Calculated properties

Compound  Space group  System  Method  Remark  Result
oxygen vacancy with incorporated chlorine near the interface between amorphous HfO₂ and the amorphous In₂O₃ beneath it  -  2.4 Å into the amorphous In2O3 from interface 1  hybrid DFT (HSE06)  one site in one model  net spin magnetic moment in charge state +1 0.00 μ_B; shortest bond length of the Cl atom, to In, charge state +1 2.476 Å; IAO partial charge on Cl (charge state +1) -0.08 e
slab model of the monoclinic HfO₂ (011) surface (P21/c, free-standing, 4 cation layers)  -  bare  one-shot HSE06 on r²SCAN+rVV10 orbitals and geometries  this method missed its lab check; the k-mesh can miss a band edge  mean bulk-based ionization potential (IP) of the top and bottom surfaces 7.13 eV
the reaction H2O* + I* → HI* + OH* on Si-terminated MnP-type RhSi(011) (axes b < a < c)  -  -  optB88-vdW//rev-vdW-DF2  the same calculation in rev-vdW-DF2 missed its lab check; a lower minimum lies just before the saddle; the saddle is mainly another motion than the bond's breaking  activation energy relative to the separately adsorbed reactants 0.36 eV
polar orthorhombic HfO₂ (space group 29) with cation-site Ba at 3.12% and compensating O vacancies on 1.56% of the O sublattice  -  (001) film at 0% biaxial strain, one quasi-random Hf31BaO63 cell  DFT (r2SCAN)  not checked against measurements  a-axis lattice constant 5.269 Å; unit-cell dimension along the b axis 5.033 Å; lattice constant c 5.087 Å
B-substituted 4H-SiC (P63mc, 6.25% of Si atoms replaced, dopant density 3.0×10²¹ cm⁻³)  -  periodic array of neutral dopants, site beside 4 C (hexagonal), at the undoped r2SCAN lattice, site symmetry 3m, no spin-orbit coupling  DFT (r2SCAN)  not checked against measurements; another form is close in energy, and other methods may prefer it  doping-induced shift of the lowest level of the split conduction band edge 0.142 eV; spectral weight of the lowest level of the split conduction band edge 70 %; energy shift on doping of the second-lowest component of the split conduction band minimum 0.461 eV; spectral weight of the second-lowest level formed by splitting of the conduction band edge Ec 21 %; dopant-induced energy shift of the third-lowest level arising from conduction-band-edge splitting 0.502 eV; spectral weight of the third-lowest level into which the conduction band edge splits 7 %
SiO₂/Si₀.₇₅Ge₀.₂₅(001) strained to Si  -  Ge atom (bonded to 3 Si at 2.43 to 2.65 Å and 1 Ge at 2.46 Å; 2.0 Å from the defect's centre; 5.8 Å into the Si0.75Ge0.25 from the interface) at a Si vacancy (charge -1; spin moment 1 μB; 4.8 Å into the Si0.75Ge0.25 from the interface) in a stack  PBEsol ΔSCF on HSE06 geometries  atoms' shifts narrowly missed their lab check; one small model of the interface; the alloy is an ordered stand-in; the mean of any spin-split line; not converged with the cell's size  Ge 2p chemical shift relative to the same atom in the absence of the defect -0.39 eV
the aqueous oxidation of the Si-H bond of SiH(GeH3)2-H (a cluster model of SiGe) by H2O2  -  3 further explicit waters, etchant at 1 mol/L, multistep oxidation  r²SCAN-D4/SMD//B3LYP-D4  this method missed its lab check  ΔG‡ at 25 °C (maximum rise in G from the reactants or any prior minimum) 100.6 kJ mol⁻¹; log10(k_Eyring/s⁻¹) per bond at 25 °C with 1 mol/L etchant -4.8
a-SiO₂ with OH coverage of 4.1 nm⁻²  -  Si atom (in Cl2Si; bonded to 2 Cl, and to O and Si of the surface) of reacted SiCl2 (inserted into a surface Si-O bond), coverage 0.69 per nm²  HSE06 ΔSCF on r²SCAN+rVV10 geometries  not checked against measurements; one small patch, and a learned potential made the glass; the surface is metastable, as it has a lower form; other products may be lower  Si 2p3/2 XPS peak shift in binding energy, referenced to Si with 2 bonded Cl neighbours in SiCl₂ vapour -0.86 eV
SrHg2In2  I4/mmm  r2SCAN structure  LAK + Boltzmann transport with a constant relaxation time  the same calculation in r2SCAN missed its lab check on Hall coefficients for a constant mean free path; a component's sign depends on the scattering that is assumed  ordinary Hall coefficient R0 at 295 K in a weak field parallel to a (negative for electron-like carriers) 2.85 ×10⁻¹⁰ m³/C; ordinary Hall resistivity per unit field ρH/B at 295 K for weak B along c (negative for electron-like conduction) -1.16 ×10⁻¹⁰ m³/C; orientationally averaged weak-field ordinary Hall coefficient at 295 K 1.51 ×10⁻¹⁰ m³/C
germanium (space group Fd-3m) substitutionally doped with indium to 8.1×10²⁰ atoms/cm³ (1.85 atomic percent)  -  periodic array of neutral dopants, at the undoped r2SCAN lattice, no spin-orbit coupling, conduction band edge taken at L  TASK on r²SCAN geometries  the same calculation in HSE06 missed its lab check  increase in the optical gap ΔEg,opt (undoped host, rigid bands, equal hole density) 0.735 eV; rigid-band m*_opt of the dopant-free host at matched hole concentration 0.274 m_0; unscreened Drude plasma frequency of the pure host with equivalent rigid-band hole doping 2.02 eV
Ba₂BiSb₂  Immm, No. 71  r2SCAN structure, axes a < b < c  LAK + Boltzmann transport with a constant mean free path  the same calculation in r2SCAN missed its lab check; without dispersion, so weakly bound layers or chains may lie too far apart; so anisotropic that a polycrystal's value can lie far from the mean  Hall carrier density at 295 K from the absolute value of the average Hall coefficient 0.499 ×10²² cm⁻³; Hall mobility at 295 K divided by the mean free path in nm 4.57 cm² V⁻¹ s⁻¹
amorphous-phase TiO₂  -  reaction Ti-O + H2O → Ti-OH + H-O of one molecule with one Ti-O bond, at one 1.92 Å bond picked for a low transition state, with the attacked Ti bonded to 5 O, and the leaving O to 3 Ti at angles of 105° and 114° to the bond  rev-vdW-DF2 on r²SCAN+rVV10 geometries  not checked against measurements; a learned potential made the glass; other bonds change too; the search is unsure in glasses with a metal  energy of the pre-reaction complex relative to the gas-phase molecule and the bare glass -0.86 eV